DFT results

crystal & case & theory & remark & isotropic ²⁷Al hyperfine coupling a [MHz] & axial ²⁷Al hyperfine coupling b (A∥ = a + 2b) [MHz] \\
\hline
corundum (aluminium oxide) & Y_Al–Zn_Al, charge 0, spin 1/2, about C1 symmetry, nucleus: Al with 6 O at 1.85 to 1.96 Å, 1.92 Å from the atom with the most spin & r2SCAN on HSE06 geometries & the isotropic part lacks core polarization & -15.7 & 1.03 \\